At the r2SCAN level, interstitial Mn at the Frank partial of interstitial type in Si (space group Fd-3m) (Burgers vector 1/3⟨111⟩, line along ⟨110⟩, fault plane (111), core structure: 5/7 ring, with every atom fourfold, one defect per 15.4 Å of line) (remark: not checked against measurements) shows a core-site defect level (+1/0) above bulk E$_{v}$ of 0.27 eV, a (+2/+1) transition level above the bulk valence band maximum for the defect in bulk material of 0.04 eV and a (+1/0) transition level above the bulk valence band maximum for the defect in bulk material of 0.47 eV.
At the HSE06 on r2SCAN geometries level, Cu on In's site at the In core of the Lomer edge dislocation in InP (space group F-43m) (Burgers vector 1/2⟨110⟩, line along ⟨110⟩, glide plane (001), core structure: 5/7 ring, one defect per 16.7 Å of line) (remark: not checked against measurements; includes the potential of a charged line, which depends on the cell; the crystal between the cell's cores is strongly sheared) shows a core-site defect level (+1/0) above bulk E$_{v}$ of 0.76 eV.
According to r2SCAN, S substituting for C at an a-type threading edge dislocation (TED) in SiC (silicon carbide) (space group P6$_{3}$mc, hexagonal) (polytype 4H, 1/3⟨11-20⟩(1-100) slip system, ξ = [0001], minimum-energy core among those found, linear defect density of 1 per 10.1 Å) (remark: not checked against measurements) has a core-site defect level (+1/0) above bulk E$_{v}$ of 0.95 eV, a (+2/+1) transition level above the bulk valence band maximum for the defect in bulk material of 2.14 eV and a (+1/0) transition level above the bulk valence band maximum for the defect in bulk material of 2.36 eV.
According to r2SCAN, Se-site As in the core of the 30° Se-core Shockley partial in ZnSe (zinc selenide) (space group F-43m, cubic) (Burgers vector 1/6⟨112⟩, line direction ⟨110⟩, glide plane (111), lowest-energy core found, one defect per 16.0 Å of line) (remark: not checked against measurements) has a (0/-1) transition level above the bulk valence band maximum for the defect in bulk material of 0.28 eV.